DFT results

| Crystal | Space group | Case | Theory | Remark | Result |
|---|---|---|---|---|---|
| Et2O adsorbed on hydroxylated α-Al2O3(0001), with 15.3 bridging OH per nm² | - | coverage 0.73 per nm², intact | rev-vdW-DF2//r2SCAN+rVV10 | not checked against measurements | binding energy to the surface (negative if bound) -0.63 eV |
| gas-phase reaction NH3 + SiF(OSiH3)3 → HF + Si(NH2)(OSiH3)3 | - | second reactant: a molecular model of a fluoride; surface modeled: silica | PBE0-D3(BJ)//ωB97X-D3(BJ) | not checked against measurements | enthalpy of reaction at 298 K 78.0 kJ/mol |
| SiCl4 adsorbed on Ru/Si-terminated CsCl-type RuSi(110) | - | - | detailed balance with unit sticking on r2SCAN+rVV10//rev-vdW-DF2 | the same calculation in rev-vdW-DF2 missed its lab check on binding energies | desorption rate constant at 200 °C, log10(k/s⁻¹) 10.7; desorption rate constant at 300 °C, log10(k/s⁻¹) 11.4; desorption rate constant at 400 °C, log10(k/s⁻¹) 11.9 |
| zinc-blende GaAs | F-43m | interstitial Si, charge +2, no free-carrier scattering | r2SCAN + T-matrix and Boltzmann transport | this method missed its lab check on dopants that give free carriers; the defect's scattering is probably a little low | κL at 300 K with 1 × 10¹⁷ defects/cm³ 42.5 W/m·K; lattice thermal conductivity at 300 K for a defect concentration of 1 × 10¹⁸ cm⁻³ 42.1 W/m·K; lattice thermal conductivity at 300 K for a defect concentration of 1 × 10¹⁹ cm⁻³ 39.1 W/m·K; lattice contribution to the thermal conductivity at 300 K with 1 × 10²⁰ defects per cm³ 27.5 W/m·K; phonon thermal conductivity at 300 K and a defect density of 1 × 10²¹ cm⁻³ 14.0 W/m·K |
| an isolated pair of neutral Zn and Hf atoms | - | lowest electronic state found, spin-unrestricted | scalar-relativistic r2SCAN | - | ⟨S²⟩ value at R = 0.8 Å 6.02; ⟨S²⟩ value at R = 0.9 Å 6.03; ⟨S²⟩ value at R = 1 Å 6.03; ⟨S²⟩ value at R = 1.1 Å 6.04; ⟨S²⟩ value at R = 1.2 Å 6.01; ⟨S²⟩ value at R = 1.3 Å 6.01 |
| wurtzite Al0.75Sc0.25N with Ca on 2.08% of the cation sites and O on 2.08% of the anion sites | - | stress-free, one quasi-random Al35Sc12CaN47O cell | r2SCAN | - | static dielectric constant perpendicular to c at fixed strain 9.16; static relative permittivity εr along c at constant strain 12.25 |
| silicon (100) surface in the 2×1 reconstruction with one hydrogen atom bonded to each dimer atom | - | Cl atom (in Cl3Hf; bonded to Hf; one of 3 alike) of the adsorbed product of the step Si-H* + HfCl4 → Si-HfCl3* + HCl, coverage 0.85 per nm² | HSE06 ΔSCF on r2SCAN+rVV10 geometries | its lab check passed, but had no case like this; the product may have lower forms; less sure, as electrons probably drifted into a level that the hole pulls down | binding energy Eb of the chlorine 2p3/2 level with respect to the vacuum level of the surface without adsorbates (calibrated to one measured line) 204.46 eV |
| molybdenum disilicide | #139 | silicon atoms randomly occupying molybdenum lattice sites, 5.8 per 100 lattice sites, or 17% of the Mo sites, atoms at rest, averaged over directions | LDA + Kubo-Greenwood on PBEsol geometries | not checked against measurements; the true value may be far higher, owing to localization; the host has few or slow carriers, so it may be off severalfold | ρ0 316 μΩ·cm; residual electrical resistivity normalized by defect concentration 54 μΩ cm per % of sites |
| the gas-phase dissociation SnOI → SnI + O | - | - | ωB97M-V//ωB97X-D3(BJ) | not checked against measurements | bond dissociation energy (BDE) at 0 K 3.33 eV |
| beta-Si3N4 | P63/m | Ge on Si's site | HSE06 | - | maximum stable charge state, q_max 0.00 e; lowest thermodynamically stable charge state -2 e |
| gas-phase reaction Al(CH3CH(CH3)O)(CH3)2 + cyclo[NHSiH2NHSiH2] → Al(NHSiH2NHSiH2CH3)(CH3CH(CH3)O)(CH3) | - | second reactant: a molecular model of a silazane ring of two Si; surface modeled: silicon nitride | PW6B95-D3(BJ)//ωB97X-D3(BJ) | not checked against measurements; a structure keeps a stray imaginary mode | enthalpy of activation at 298 K (singlet pathway, from separated reactants) -33.9 kJ/mol |
| an isolated pair of neutral Cr and Ni atoms | - | lowest electronic state found, head-on collision, by centre-of-mass energy | scalar-relativistic r2SCAN | not checked against measurements | minimum interatomic separation R_min in a collision at 1000 eV 0.516 Å; minimum interatomic separation R_min in a collision at 3000 eV 0.3596 Å |
| SiF3CH3(ads) → CH3(ads) + SiF3(ads) on TaSi2(10-12) with Si termination | - | - | optB88-vdW//rev-vdW-DF2 | not checked against measurements | reaction energy at infinite separation of the adsorbed species -0.15 eV |
| breaking of the Si-N bond by NH2O⁻(aq) in SiN_x modeled as the cluster SiF3-NHSiH3 | - | 3 further explicit waters, etchant at 1 mol/L, an alternative to the lowest path found, associative path | ωB97M-V/C-PCM//B3LYP-D4 | this method missed its lab check; rough, as a constrained structure stands in for a saddle; ωB97M-V's Si-N barriers are far below those from measured etch rates | largest free energy barrier at 25 °C measured from the reactants or any preceding minimum 34.9 kJ/mol |
| cleavage of OH* to H* + O* on Ru(0001) with a preadsorbed I adlayer of areal density 5.9 nm⁻² | - | 1.02 nm² cell | rev-vdW-DF2 | - | length of the breaking O-H bond in the transition state 1.30 Å; magnitude of the imaginary frequency at the transition state in the rigid-slab approximation 1394 cm^-1; net Bader charge on the adsorbate in the activated complex -0.68 e; zero-point energy contribution to the forward activation barrier -0.16 eV |
| OC(O)C(O)CC(O)O* → CC(O)C(O)O* + CO2* on Cu(111) | - | - | r2SCAN+rVV10//rev-vdW-DF2 | the same calculation in rev-vdW-DF2 missed its lab check | intrinsic activation energy of the surface step, from the adsorbed reactant 0.86 eV |
| zinc-blende AlAs | F-43m | C on As's site next to a vacancy of As, in its lowest form at each charge | HSE06 | the pair may not be bound; not checked against measurements | relaxation volume (charge state -2, electron reservoir at the VBM) -50.8 Å^3; charge-state -2 relaxation volume, Fermi level pinned to the conduction band edge -43.9 Å^3; min. slope of formation energy vs. (001) biaxial tensile strain across orientational variants of the defect, q = -2, EF = VBM 150 meV/%; maximum dE_f/dε over defect orientations for biaxial tensile strain in the (001) plane, q = -2, EF at the VBM 434 meV/%; rate of change of the formation energy with uniaxial-stress tensile strain along [110], q = -2, Fermi energy at the valence band edge, lowest value over orientations 65 meV/%; max. dE_f/dε over orientations (uniaxial stress ∥ [110], tensile ε > 0, q = -2, EF = E_VBM) 216 meV/% |
| gas-phase dissociation BMe2(NMe3)⁺ → BMe(NMe3)⁺ + CH3 | - | - | ωB97M-V//ωB97X-D3(BJ) | not checked against measurements | dissociation energy D_0 4.85 eV |
| SiO2 on the {0001} faces of 4H-SiC (structural model 4) | - | C atom (bonded to 1 N at 1.52 Å and 3 Si at 1.96 to 1.98 Å; bonded to the added N; 1.3 Å into the 4H-SiC from the interface at the Si face (0001) of 4H-SiC) at a C dangling bond (backed by three C, a C on a Si site of the top layer) with N in place of the C (charge +1; spin moment 1 μB; 1.1 Å into the 4H-SiC from the interface at the Si face (0001) of 4H-SiC) in a stack | HSE06 ΔSCF | atoms' shifts narrowly missed their lab check; one small model of the interface; the mean of any spin-split line | C 1s BE shift vs. the same atom without the defect 1.61 eV |
| pair of neutral Mn and Pb atoms in vacuum | - | lowest electronic state found, spin-unrestricted | scalar-relativistic r2SCAN | spin-contaminated, so the true ground state's may differ | N↑ − N↓ at 2 Å separation 3; N↑ − N↓ at 2.2 Å separation 3; N↑ − N↓ at 2.4 Å separation 3 |
| (101) face of alpha-cristobalite SiO2 carrying 4.9 hydroxyls per square nanometre as single silanols | - | surface O atom (bonded to H and Si, and to Hf of the adsorbate; 0.2 Å below the adsorbate-free surface's top heavy atom) beside the adsorbed product of the step O-Hf(MeCp)2(OMe)* + O3 → O-Hf(MeCp)(OMe)(MeCpO3)* (earlier: Hf(MeCp)2Me(OMe) binds at O-H and loses Me as CH4), coverage 0.61 per nm² | r2SCAN on r2SCAN+rVV10 geometries | the product may have lower forms | Bader effective charge of oxygen in the ground state -1.45 e; Bader charge on core-ionised O, counting the hole's positive charge -0.89 e |
| an O vacancy with added H near the interface of amorphous SiO2 on amorphous InGaZnO4 (model 2) | - | 1.2 Å into the amorphous InGaZnO4 from interface 1 | r2SCAN | one site in one model; the defect moves or rebonds away from this site; a nearby site is lower; a lower structure may be missing; the passivant doesn't stay bonded at the defect; an unsure charge correction; its depth differs with its charge; not checked against measurements | DFT reaction energy of passivation against H2 molecules, EF at mid-gap in amorphous InGaZnO4 (negative values exothermic) -2.86 eV |
| zinc blende indium arsenide | - | B at the As position (B(As)), charge -2 | HSE06 | - | B-In bond length (4 nearest In atoms) 2.27 Å; B–In bond-stretching force constant (4 nearest In neighbours) 6.9 eV/Å² |
| indium-doped wurtzite Al0.75Sc0.25N (4.17% of cation sites) | - | stress-free, one quasi-random Al34Sc12In2N48 cell | PBEsol | not checked against measurements | a 3.239 Å; c-axis lattice parameter 5.038 Å |
| a-InGaZnO4 cooled at a rate of 3 × 10¹² K/s | - | O atom (bonded to 2 In and 2 Zn at 2.04 to 2.22 Å), defect-free, quenched sample 3 | r2SCAN | such values missed their lab check; a learned potential made the glass; the sign means little, as η is near 1 | ¹⁷O NMR quadrupolar coupling parameter C_Q -1.66 MHz; quadrupolar asymmetry parameter ηQ 0.95 |
| hydroxylated monoclinic ZrO2(-111), with 4.5 bridging OH per nm² | - | reaction O-H* + Hf(NMe2)4 → O-Hf(NMe2)3* + HNMe2 (Hf(NMe2)4 = tetrakis(dimethylamido)hafnium) at a full inhibitor layer of bis(dimethylamino)dimethylsilane (bound by SiMe2(NMe2)2 + H* → SiC4H12N* + C2H7N; 2.3 per nm²), 1.33 nm² cell | r2SCAN+rVV10 | not checked against measurements; from a constrained structure, not a true saddle; the reference layer relaxed to a lower form | transition-state level, with the zero of energy at the separated reactants 4.65 eV; transition-state energy relative to the adsorbed state 5.22 eV; ETS(inhibited) − ETS(uninhibited), each at its best site 7.12 eV |
| ZB AlN containing hafnium dopants on 6.25% of cation sites and compensating cation vacancies at a site fraction of 2.08% | - | stress-free, one quasi-random Al44Hf3N48 cell | HSE06 on r2SCAN+rVV10 geometries | not checked against measurements | VBO vs. wurtzite phase, anion-site alignment -0.19 eV; E_CBM − E_CBM(wurtzite), aligned at the anions -1.20 eV |
| Ir(111), with a quarter layer of O in fcc hollows (2×2) | - | surface Ir atom (bonded to 9 Ir, and to N of the adsorbate; 1.0 Å below the adsorbate-free surface's top heavy atom; one of 2 alike) beside intact adsorbed Ti(NMe2)4, coverage 0.98 per nm² | r2SCAN+rVV10 | partly dissociated, with a bond stretched by over 18% | Ir-Ir bond length (min) 2.67 Å; longest Ir–Ir bond length 2.85 Å; Ir(surface)-N(adsorbate) bond distance 2.18 Å |
| bcc W(110) with a thin TaN capping layer made by melt-quenching | - | layer of 44 atoms per nm², mean of 2 samples, 114 Å² surface cell | r2SCAN + Boltzmann transport | this method missed its lab check; a learned potential made the layer | 1 - p (0 for a specular surface) 0.654; resistivity increase due to surface scattering times film thickness, per surface, for thick films, averaged over the direction of current flow 9.51 μΩ cm nm; (ρ − ρ_bulk)·d per surface of a thick film, current parallel to [001] 12.12 μΩ cm nm; (ρ − ρ_bulk)·d per surface of a thick film, current parallel to [1-10] 6.90 μΩ cm nm |
| gas-phase dissociative ionization e⁻ + n-C4H10 → CH3CHCH2CH3 + H⁺ + 2 e⁻ | - | parent molecule: butane | CCSD(T)//ωB97X-D3(BJ) | - | 0 K thermochemical limit for the reaction 17.77 eV |
| amorphous In-Ga-Zn-O (In:Ga:Zn = 1:3:6) | - | O atom (bonded to 3 Zn; 2.94 Å from the defect) at interstitial H (charge -1; as H on metal; nearest metals Zn at 1.6 Å, Ga at 2.4 Å, Zn at 2.8 Å, Zn at 2.9 Å and Zn at 3.0 Å) | LAK on r2SCAN geometries | such values missed their lab check; a learned potential made the glass; usually not the lowest form at this charge | ¹⁷O NMR quadrupolar coupling parameter C_Q 4.22 MHz |
| Sc2MgGa2 | P4/mbm | r2SCAN structure | PBEsol | - | Sharvin conductance per unit area through the (001) plane 0.538 ×10¹⁵ S/m²; Sharvin conductance per unit area through the (100) plane 0.389 ×10¹⁵ S/m²; Sharvin conductance per unit area through the (110) plane 0.380 ×10¹⁵ S/m²; Sharvin conductance per unit area through the (101) plane 0.530 ×10¹⁵ S/m²; Sharvin conductance per unit area through the (111) plane 0.513 ×10¹⁵ S/m² |